DFT results

1. Cu on framework Ga in siliceous CHA zeolite with 3 Ge: PBE-D4 CO binding energy (BE) 147 kJ mol⁻¹, N₂ binding energy (BE) 67.9 kJ mol⁻¹, CO₂ binding energy (BE) 41.6 kJ mol⁻¹, Df 3.1 angstrom